Computed values

[DFT (r2SCAN)] Nb₅MoSn₂ [P4̄m2, #115]: E_f = -0.2 eV per atom
[DFT (r2SCAN)] Au₆Zn₂Ge [C2/m, #12]: number of electrons in occupied 5d states per Au atom = 9.7, barycentre of the filled part of the Au 5d band referenced to the Fermi energy = -4.72 eV, number of electrons in occupied 3d states per Zn atom = 10, barycentre of the filled part of the Zn 3d band referenced to the Fermi energy = -7.74 eV, number of electrons in occupied 4s states per Ge atom = 1.8, barycentre of the filled part of the Ge 4s band referenced to the Fermi energy = -8.46 eV
[DFT (r2SCAN)] La₂Pd₄AgP₃ [P4̄m2, #115]: ρλ product along the least favorable axis = 35.7 ×10⁻¹⁶ Ω m²
[r2SCAN+rVV10] K₃HoAc₂Se₆ [C2/m, #12]: energy separation between the two highest valence bands = 0.00 eV
[r2SCAN+U] β-LiVO(AsO₄): E_f = -2.1 eV per atom
[r2SCAN+rVV10] Fr₂NaTlCl₆ [Fm3̄m, #225]: frequency of the uppermost Cl NQR line = 13.5 MHz
[DFT (r2SCAN)] Rb2AgEuF6 [P-1]: number of electrons in occupied 4f states per Eu atom = 6.2, centre of gravity of the occupied Eu 4f states with respect to the top of the valence band = -1.11 eV, number of electrons in occupied 2p states per F atom = 5.6, centre of gravity of the occupied F 2p states with respect to the top of the valence band = -3.71 eV
[DFT (r2SCAN)] Bi₂SiO₅ [C2/c, #15]: electron density-of-states effective mass = 1.6 mₑ, effective density of states at the conduction band edge at room temperature = 5.2e+19 cm^-3, energy of the next conduction band above the lowest one = 0.28 eV, mh* = 5.5 mₑ, valence band DOS mass = 9.3 mₑ, valence band effective density of states Nv at room temperature = 7.1e+20 cm^-3
[DFT (r2SCAN)] CaW₂B₆ [Immm, #71]: principal EFG component Vzz at the Ca site = 0.78 ×10²¹ V/m², Ca quadrupolar asymmetry parameter ηQ = 0.41, Ca NQCC (absolute value) = 0.765 MHz, frequency of the uppermost Ca NQR line = 0.161 MHz, principal EFG component Vzz at the W site = 16.6 ×10²¹ V/m², W quadrupolar asymmetry parameter ηQ = 0.01
[DFT (r2SCAN)] NbVSnC [P3̄m1, #164]: mean net atomic charge of Nb from Bader analysis = 1.26 e, mean net atomic charge of V from Bader analysis = 1.22 e, mean net atomic charge of Sn from Bader analysis = -0.63 e, mean net atomic charge of C from Bader analysis = -1.86 e
[r2SCAN+SOC] Al₂O₃ [Pbca, #61]: hole-band spin splitting = 0.00 meV, spin-splitting parameter α of the valence band = 0.00 eV Å, magnitude of the conduction-band spin splitting = 0.00 meV, conduction-band spin-splitting coefficient α = 0.00 eV Å
[DFT (r2SCAN)] V8W5 [R-3m]: V/N = 14 Å3/atom
[DFT (r2SCAN)] Sc₂MgRh₄Al [P4/mmm, #123]: modulus of rigidity (G) = 76.7 GPa, tensile modulus = 198 GPa, lateral contraction ratio ν = 0.29, crystal density = 7.55 g/cm^3, hydrostatic bulk modulus = 158 GPa, universal elastic anisotropy (AU) = 0.02
[DFT (r2SCAN)] TaRuZn [Cmcm, #63]: mean net atomic charge of Ta from Bader analysis = 1.29 e, mean net atomic charge of Ru from Bader analysis = -1.34 e, mean net atomic charge of Zn from Bader analysis = 0.05 e
[r2SCAN+U+rVV10] KAgFeCl₅ [C2/c, #15]: E_f = -1.2 eV per atom
[DFT (r2SCAN)] CaYMgGa [F4̄3m, #216]: E_f = -0.3 eV per atom
[r2SCAN+rVV10] Ta2IrSe6 [C2/m]: closest Ta–Se contact distance = 2.47 Å, closest Ir–Se contact distance = 2.54 Å
[r2SCAN+U+rVV10] WTeCl₉ [P1̄, #2]: mean net atomic charge of W from Bader analysis = 2.36 e, mean net atomic charge of Te from Bader analysis = 1.88 e, mean net atomic charge of Cl from Bader analysis = -0.47 e
[r2SCAN+rVV10] K2BaCaSb2 [Pmc21]: V/N = 38 Å3/atom
[DFT (r2SCAN)] Mg₂PtSi [P6₃/mmc, #194]: imaginary part of the interband dielectric function at 0.5 eV = 12, imaginary part of the interband dielectric function at 0.75 eV = 12, imaginary part of the interband dielectric function at 1 eV = 5.8, imaginary part of the interband dielectric function at 1.25 eV = 5.1, imaginary part of the interband dielectric function at 1.5 eV = 8.5, imaginary part of the interband dielectric function at 2 eV = 17
[DFT (r2SCAN)] CaScGaS₄ [Imma, #74]: Sc NQCC (absolute value) = 11.8 MHz, frequency of the uppermost Sc NQR line = 2.41 MHz, principal EFG component Vzz at the Ga site = 2.16 ×10²¹ V/m², Ga quadrupolar asymmetry parameter ηQ = 0.80, Ga NQCC (absolute value) = 8.92 MHz, frequency of the uppermost Ga NQR line = 4.91 MHz
[DFT (r2SCAN)] Ca2IrPd3Sb4 [P-4m2]: plasma frequency = 3.87 eV, root-mean-square Fermi velocity = 4.58 ×10⁵ m/s, product of resistivity and mean free path = 17.5 ×10⁻¹⁶ Ω m², smallest intraband plasma frequency = 2.99 eV, plasma frequency along the direction where it is highest = 4.23 eV, resistivity × MFP along the best axis = 14.6 ×10⁻¹⁶ Ω m²
[r2SCAN+U+rVV10] CrBrCl₂ [C2/m, #12]: in-plane effective mass of holes = 3.0 mₑ, valence band DOS mass = 1.9 mₑ, valence band effective density of states Nv at room temperature = 6.5e+19 cm^-3, ΔE to next VB (same spin) = 0.31 eV, energy separation between the spin-up and spin-down valence-band maxima = 0.50 eV
[DFT (r2SCAN)] baddeleyite-type HfO₂: r²SCAN bandgap excluding SOC = 4.59 eV; vs measured: band gap = 5.8 eV (monoclinic)